DFT results

interstitial H near the interface of HfO2 on Ga-terminated GaAs(001), 0.1 Å into the GaAs from interface 2, the lower cation-terminated (001) face of GaAs against HfO2, bonded to 1 O at charge +1, bonded to 1 Ga + 1 Hf at charge -1 | HSE06 hybrid DFT (remark: one site in one model; a metastable level; the H stays a proton, with its electrons on the stack's own atoms; this method missed its lab check) | trap energy ET − EV for the 0/-1 transition, with respect to the a-HfO2 valence band 3.10 eV | EC − Et (0/-1, a-HfO2) 2.45 eV
wurtzite aluminum nitride in P6_3mc, no. 186, titanium–germanium defect pair (Ti_Al–Ge_Al), charge -1, spin 1/2, about Cs symmetry, nucleus: N with 3 Al at 1.86 to 1.88 Å and 1 Ti at 2.06 Å, 2.06 Å from the atom with the most spin, mean of 2 alike | PBEsol on HSE06 geometries | a_iso(¹⁴N) -1.10 MHz | axial part b of the ¹⁴N hyperfine interaction (A∥ = a_iso + 2b) 1.16 MHz | e²Qq/h (¹⁴N) -0.52 MHz | spin-up minus spin-down electron count in the atom's Voronoi cell 0.028 electrons
GaAs (F-43m) with F on 6.25% of the As sites (1.4×10²¹ cm⁻³), host at its undoped r2SCAN lattice constants, regularly spaced neutral dopants with local mm2 symmetry, without spin-orbit effects | LAK on r²SCAN geometries (remark: not checked against measurements; the host is distorted throughout the cell) | dopant-induced energy shift of the lowest-lying state split from the valence-band edge -0.285 eV | weight of the lowest split VBM level in the spectral function 47 % | ΔE on doping of the 2nd-lowest split VBM level 0.037 eV | spectral weight w of the second-lowest-lying state split from the VB edge 28 %
silicon-I, tellurium–gold defect pair (Te_Si–Au_Si), charge 0, spin 1/2, about Cs symmetry, nucleus: Si with 4 Si at 2.36 to 2.37 Å, 5.9 Å from the atom with the most spin, mean of 2 alike | HSE06 hybrid DFT (remark: the isotropic part lacks core polarization) | isotropic hyperfine interaction with the ²⁹Si nucleus -29.7 MHz | anisotropic ²⁹Si hyperfine constant b (A∥ = a + 2b) -4.39 MHz